HfTa2Si6 [C222], (001) face, 19.9 Å thin film by PBEsol -> D(E) averaged from about 0.2 eV below to about 0.2 eV above EF 0.422 states/eV per atom
SrCu2Sb2 [P4/nmm], (100) face, 4.6 Å thin film by r²SCAN -> D(E) averaged from about 0.2 eV below to about 0.2 eV above EF 0.394 states/eV per atom
Zr4CN3 [Pm-3m] by PBE -> crystal density 7.040 g/cm³, avg. NN distance rNN 2.312 Å, unit-cell edge length a 4.623 Å, average distance from N to its 6 nearest neighbors 2.312 Å, average distance from C to its 6 nearest neighbors 2.312 Å
Al2B3N5 [R3m], Vac_Al^× (site 2 of 2), vs. pure elements, 40 atoms/cell by LDA (remark: doubtful: it includes the strain energy of another functional's geometry) -> defect formation energy 7.86 eV
ZnSb2 [Pa-3], (001) surface, 9.8 Å film by LDA -> surface formation energy 0.40 J m⁻²
LiBaP [P31m], Ge_P (next to 3 Ba and 6 Li), 1 of 9 replaced by MACE-MPA-0 (machine-learned potential) -> ΔE_sub 1.29 eV
SnGeO4 [P21/c], (010) surface, 9.4 Å film by PBE -> avg. NN distance rNN 1.910 Å, distance between the top and bottom atomic planes of the slab 9.107 Å, shortest nearest-neighbor distance 1.825 Å
Pd2Sb2TeSe [P2_1] by r²SCAN -> crystal density 7.992 g/cm³, avg. NN distance rNN 2.676 Å, unit-cell edge length a 6.503 Å, b-axis length 6.511 Å, cell parameter along the c axis 6.507 Å, conventional unit cell angle β 90.03 degrees
KCrO2 [C2/m] by PBEsol -> largest local spin magnetic moment μ_spin 3.026 Bohr magnetons
Mg3Zn2O5 [I4/mmm], (110) surface, 4.3 Å film by r²SCAN -> calculated smallest valence-to-conduction band gap at the same k-point 2.961 eV
NaLiTaNbO6 [R3] by SevenNet-0 (machine-learned potential) -> Debye characteristic temperature from elastic data 432.7 K
BiSbS2I2 [Pmc2_1] by CHGNet 0.3.0+D3(BJ) (machine-learned potential) -> volume 29.0 Å3/atom
MgPbSSe [R3m] by PBE0@PBE -> calculated band-gap energy 1.89 eV
FeNi3B4 [Amm2], (010) face, 7.1 Å thin film by r²SCAN -> D(E) averaged from about 0.2 eV below to about 0.2 eV above EF 0.350 states/eV per atom, degree of spin polarisation around EF 9.76 %, largest local spin magnetic moment μ_spin 2.149 Bohr magnetons
ordered Ta0.5Nb0.5C [P-6m2] by PET-OMat-S (machine-learned potential) (remark: without LO-TO splitting) -> highest optical phonon frequency at Γ 660 cm-1
AlNbO4 [Cmc21] by r²SCAN -> volume 11.9 Å3/atom